First-principles data

Formula  Symmetry  Case  Functional  Remark  Result
AlPd6La2(0001) slab  R-3m, #166  11.6 Å film  vdW-DF-C09  -  density of states within about 0.2 eV of the Fermi level 0.339 states/eV per atom
Sn2Ni3Pd3  Pmmm, #47  neutral antisite nickel on the palladium sublattice (next to 4 Ni, 4 Pd and 4 Sn), 32-atom cell  GAM  -  density of states within about 0.4 eV of the Fermi level 0.846 states/eV per atom
YHOS  P21/m  -  PBEsol  -  formation energy -2.1 eV/atom
Mn6Al11Tl  Amm2  middle pair  PBEsol  not the ground state  density of states within about 0.4 eV of the Fermi level 0.550 states/eV per atom; spin polarisation near the Fermi level -32.42 %; net spin moment of the cell 20.56 μB; largest spin moment on one atom 2.012 μB; interaction energy of the pair (negative for attraction) -0.133 eV
SrBa2B2O6  C2/m, #12  -  r2SCAN  -  formation energy -3.1 eV/atom
ordered GaTe0.25S0.75  P3m1, #156  neutral gallium vacancy (site 1 of 4), 32-atom cell, from the pure elements  MACE-MPA-0+D3(BJ) (machine-learned potential)  -  formation energy 2.8 eV
ZnCd5Se5Te  Pmm2, #25  neutral cadmium vacancy (site 3 of 5), 24-atom cell, from the pure elements  MACE-MPA-0 (machine-learned potential)  -  formation energy 2.2 eV
IrSr3C3P2N  Pm, #6  -  rVV10  doubtful: it includes the strain energy of another functional's geometry  formation energy -0.5 eV/atom
Sn2Zn2SrBa(11-20) slab  P-3m1, #164  9.2 Å film  optB88-vdW  -  work function 3.4 eV
AlGa2Pd2  P-3m1, #164  -  optPBE-vdW  -  density of states within about 0.2 eV of the Fermi level 0.249 states/eV per atom
BiSnIn2Au2  R3m, #160  -  r2SCAN  -  density of states within about 0.2 eV of the Fermi level 0.310 states/eV per atom
Ni9Pt2Mn  -  slab cut parallel to the (0001) plane, about 12 Å thick ({111} on the underlying cubic axes), with Pd for the outermost Ni  HISS  -  theoretical band gap 0.0 eV
B19 WIr  Pmma  -  r2SCAN  -  formation energy -0.3 eV/atom
TaSn2VSe8  P2/m, #10  bismuth atom occupying a selenium lattice site (next to 1 Sn and 2 Ta), 1 in 16  rVV10  -  density of states within about 0.4 eV of the Fermi level 0.427 states/eV per atom; spin polarisation near the Fermi level 25.91 %; net spin moment of the cell 2.189 μB; largest spin moment on one atom 1.301 μB
Pd2Ge  P31m, #157  -  r2SCAN  -  lattice constant a 6.692 Å; lattice constant c 3.488 Å
ReK3H6  Fm-3m, #225  -  r2SCAN  -  lattice constant a 8.531 Å
Li4Ba2Cd4Si3Ge  Cm  -  r2SCAN  doubtful: it includes the strain energy of another functional's geometry  energy of mixing from Li2BaCd2Ge2 and Li2BaCd2Si2 in the R-3m structure 0.450 meV/atom
Pb3SSeTe  P21/m  -  sX-LDA  -  theoretical band gap 1.2 eV
InZr2N  -  slab cut parallel to the (11-20) plane, about 10 Å thick (on the ordered crystal's own axes), with Bi for the outermost In  HSE06  -  density of states within about 0.2 eV of the Fermi level 0.371 states/eV per atom
Ba6S5Te  C2/m, #12  antimony atom occupying a tellurium lattice site, 1 in 4  SOGGA11-X  doubtful: differences from other cells or methods may come from unequal k-meshes, smearings or other settings  largest spin moment on one atom 0.494 μB
Pb5S3SeTe(1 0 0) slab  Imm2, #44  6.4 Å film  HSE06  -  theoretical band gap 0.0 eV
PdFeYSi2(1 0 0) slab  I-4m2, #119  11.8 Å film  HSE06  -  magnetic moment 0.5 μB/atom
Ga3Fe2Mn  Cmmm, #65  -  r2SCAN  -  lattice constant a 3.740 Å; lattice constant c 3.745 Å
NiCoFe3(1 1 0) slab  P4mm, #99  3.5 Å film  PBEsol  -  magnetic moment 2.2 μB/atom